Calculated properties

Within HSE06, monoclinic Sn$_{2}$TiPtSe$_{8}$ (space group No. 10) (at 2 GPa) is found to have a calculated energy gap of 0.00 eV. Within vdW-DF-cx, cubic In$_{2}$Si (space group No. 225) is found to have a calculated energy gap of 0.00 eV. Ni5GaP (space group P4/mmm) (-2% biaxial strain in the (100) plane) was studied in HSE06, where its calculated energy gap equals 0.00 eV. Within r2SCAN, orthorhombic TiMnPdCd (space group No. 47) (ε$_{biax}$ = +0.75% in the (010) plane) (remark: doubtful) is found to have a calculated energy gap of 0.00 eV.